| Formula | Method | q at EF = E_VBM + Eg/2 [e] |
|---|---|---|
| single Ni atom adsorbed on free-standing monolayer 2H-WS2 under −2% biaxial strain | r2SCAN+rVV10 | 0.00 |